First-principles data

amorphous In-Ga-Zn oxide (In:Ga:Zn = 3:1:1), O atom (bonded to 3 In and 1 Ga; 3.63 Å from the defect) at interstitial H (charge -1; as a hydroxyl; nearest metals Ga at 2.5 Å, In at 2.6 Å, In at 2.6 Å, Ga at 2.6 Å and In at 3.1 Å)
functional: r2SCAN meta-GGA
remark: such values missed their lab check; a learned potential made the glass; metals trap two of the electrons, and in HSE06 such forms are almost never as stable as charge +1
C_Q(¹⁷O): 4.02 MHz
asymmetry ηQ of the quadrupole coupling tensor: 0.53

parallel bilayer of GaSe-type AlS on PtS2 with its upper layer shifted 5/6 of the cell's long diagonal from AbC CaaC stacking, sites lettered bottom to top, anions in capitals, strained to a common lattice, AbC AbbA at 1/3
functional: r2SCAN+rVV10
remark: not checked against measurements
energy relative to AbC AbbA stacking: 41.54 meV per unit cell
distance from the top atomic plane of the lower layer to the bottom atomic plane of the upper layer: 3.491 Å
potential step (top vacuum minus bottom vacuum): 96.2 mV

monoclinic HfO2 (space group P2_1/c, no. 14), substitutional silicon impurity at the hafnium site adjacent to a substitutional strontium impurity at the hafnium site, charge -1, spin 1/2, about C1 symmetry, nucleus: Si with 5 O at 1.67 to 1.84 Å, part of the defect, 3.0 Å from the atom with the most spin
functional: r2SCAN on HSE06 geometries
remark: this charge is never the stable one; the isotropic part lacks core polarization
isotropic part of the ²⁹Si hyperfine tensor: 20.1 MHz
b(²⁹Si) (A∥ = a + 2b): -0.39 MHz

P-for-Ni substitution at the coincidence-site-lattice interface of NiSi2(111) and 3C-SiC(111), both Si-terminated, 1.13 nm² of interface per solute atom, surface cell ratio 9:13, relative rotation 13.9°, residual SiC strain 2.9% / 2.9%
functional: r2SCAN meta-GGA
remark: not checked against measurements; an idealized interface, with no sites tried inside the SiC
ΔE_seg for the lowest-energy segregation site, bulk NiSi2 substitutional reference (negative = attractive): -1.15 eV

amorphous In-Ga-Zn oxide (In:Ga:Zn = 2:3:1), In atom (bonded to 4 O; 3.83 Å from the defect) at interstitial H (charge -1; as a hydroxyl; nearest metals Ga at 2.3 Å, Zn at 2.5 Å, Zn at 2.8 Å, Ga at 2.9 Å and In at 2.9 Å)
functional: r2SCAN meta-GGA
remark: such values missed their lab check, which had only other elements; a learned potential made the glass; it may ionize in a larger cell; metals trap two of the electrons, and in HSE06 such forms are almost never as stable as charge +1; the sign means little, as η is near 1
¹¹⁵In quadrupolar coupling constant C_Q: -116 MHz
asymmetry ηQ of the quadrupole coupling tensor: 0.93

m-ZrO2, substitutional gallium impurity at the zirconium site adjacent to a substitutional niobium impurity at the zirconium site, charge +1, spin 1/2, about C1 symmetry, nucleus: Ga with 6 O at 1.91 to 2.15 Å, part of the defect, 2.15 Å from the atom with the most spin
functional: r2SCAN on HSE06 geometries
remark: a lower, rearranged state exists
⁶⁹Ga quadrupole coupling constant: 20.5 MHz
net spin within the atom's Voronoi cell: -0.008 electrons

gaseous PtCl2(cod), name: dichloro(1,5-cyclooctadiene)platinum
functional: binary-encounter-Bethe (BEB) theory on G0W0 levels//ωB97X-D3(BJ)
remark: not checked against measurements
total ionization cross section at an incident electron energy of 70 eV: 34.8 Å²
total ionization cross section at an incident electron energy of 100 eV: 33.6 Å²
total ionization cross section at an incident electron energy of 200 eV: 26.4 Å²
total ionization cross section at an incident electron energy of 500 eV: 15.4 Å²
total ionization cross section at an incident electron energy of 1000 eV: 9.28 Å²

Pt-Al compound PtAl2 (space group Fm-3m, no. 225), interstitial nitrogen atom, metastable site, N coordinated by 4 Al, Pt host atoms relaxed off their lattice sites, 0.94 Å from nearest ideal Pt site
functional: r2SCAN meta-GGA
smallest ħω of the three localized N modes in a rigid host lattice: 55 meV
second-lowest of the three local vibrational mode energies of N (host atoms fixed): 55 meV
energy of the highest of the three local vibrational modes of N in a frozen host lattice: 61 meV

aqueous [Co(C6H5N3)2(H2O)4]²⁺ ion, octahedral, quartet, ligand bound by 2 ring N, protonated at ring N ×2; ligand, in any protonation state: benzotriazole
functional: B3LYP-D4/C-PCM with no outer waters
O–H bond length of the H with the most positive partial charge: 0.971 Å
vibrational zero-point energy: 826.2 kJ/mol
cobalt coordination number (CN): 6

H2SO4-induced splitting of TaO(OH)2-OTaO(OH)2 (Ta2O5 model cluster) at its Ta–O bond under aqueous conditions, pathway via initial coordination of the entering group to the metal, an alternative to the lowest one located, 3 additional explicit waters, preassembled etchant at 1 mol/L
functional: ωB97M-V/C-PCM//B3LYP-D4
remark: this method missed its lab check; the metal has fewer neighbors than in many solids, so may react far more easily than its film; the metal may hold too few waters; ωB97M-V's barriers on metals are below measured ones; forms with a further bridge, which can be much lower, were left out
overall free-energy barrier ΔG‡ (25 °C, largest climb from the reactants or any earlier minimum): 78.2 kJ/mol

α-quartz SiO2(0001) (9.7 geminal silanols per nm²) with 6.3 OH per nm² replaced by Cl, one impact of a neutral 50 eV Ar atom, incidence ⊥ surface, Cl 1.52 Å off the incident axis at height 0.7 Å, O 1.33 Å off it at depth 2.2 Å, slab T = 0 K, depth from the top host atom (+ below, − above)
functional: r2SCAN molecular dynamics
remark: the total energy wasn't well conserved; one trajectory, not a mean
change in potential energy ΔU at t = 27 fs: 6.95 eV
change in potential energy ΔU at t = 31.9 fs: 6.33 eV
change in potential energy ΔU at t = 41.8 fs: 12.53 eV
change in potential energy ΔU at t = 49.9 fs: 11.98 eV
change in potential energy ΔU at t = 104.9 fs: 27.79 eV
change in potential energy ΔU at t = 278.9 fs: 17.74 eV

NH2- and NH-covered beta-phase Si3N4(0001) (6.0 and 6.0 per nm², respectively), adsorbed product of the step Fe(CO)5 → Fe(CO)4* + CO, surface coverage 0.67 nm⁻²
functional: r2SCAN on r2SCAN+rVV10 geometries
remark: the product may have lower forms
E_vac(with adsorbate) − E_vac(without adsorbate): 1.11 eV

LaF3(0001) surface, reaction La* + PEt3(g) → La(PEt3)* at a top La atom (originally bonded to 9 F), cell area 1.33 nm²
functional: rev-vdW-DF2//r2SCAN+rVV10
remark: not checked against measurements
energy of reaction for ligand uptake: -0.94 eV

hydroxylated hexagonal La2O3(0001), with 10.0 OH per nm², O atom (bonded to H and C, and to La of the surface; accepting 2 H bonds from O, donating an H bond to O) of intact adsorbed iPrOH, coverage 0.83 per nm²
functional: PBEsol ΔSCF on r2SCAN+rVV10 geometries
remark: not checked against measurements; one of several forms of this termination; the surface is metastable, as it has a lower form; a little less sure, as it converged slowly
core-electron binding-energy shift of O 1s relative to O bonded to H and C in isopropanol vapour: -2.69 eV

zinc-blende SiGe, substitutional platinum impurity at the silicon site, an ordered alloy, charge +2, atom: Si with 4 Ge at 2.39 to 2.42 Å, 4.0 Å from the defect
functional: PBEsol ΔSCF on r2SCAN geometries
remark: such values missed their lab check; one k-point can split like atoms by about 0.3 eV; the frozen core may make Si's shifts 10 to 20% too large; less sure, as charge may have moved towards the hole
Si 2p binding energy shift with respect to the pristine bulk: 0.37 eV

(001)-(2×1) surface of Si, clean away from the reaction site, reaction NH2* → NH* + H* (decomposition of an adsorbed fragment; the group's H moves to a surface Si atom that is two bonds from its site, and its N atom bonds to a surface Si atom that is bonded to its site) at the two atoms of one dimer (Si-NH2 and Si-H), surface supercell of 2.36 nm²
functional: transition-state theory on HSE06-D3(BJ)//r2SCAN+rVV10
remark: r2SCAN+rVV10 missed its lab check on barriers; a spin crossing wasn't calculated; its electronic state is in doubt
common logarithm of the reaction rate constant over the barrier (s⁻¹) at T = 400 °C: -3.8
common logarithm of the reaction rate constant over the barrier (s⁻¹) at T = 600 °C: 0.0
common logarithm of the reaction rate constant over the barrier (s⁻¹) at T = 800 °C: 2.4
common logarithm of the reaction rate constant over the barrier (s⁻¹) at T = 1000 °C: 4.0